Calculated properties

At the MS-PBEl level, Hf₃C₂ (11-20) (R-3m, no. 166) (slab thickness = 9.8 Å) shows a theoretical band gap of 0.00 eV.
At the r2SCAN level, a neutral Zr interstitial in K2ZrTaO6 (Fm-3m) (40-atom cell) shows a largest shift of a host atom of 1.039 Å.
At the PBEsol level, the (110) surface of HfTi4N5 (I4/mmm) (8.6 Å film) shows a work function of 2.65 eV.
According to r2SCAN, Sr3Au2 (R-3) has a density of states within about 0.4 eV of the Fermi level of 0.664 states/eV per atom.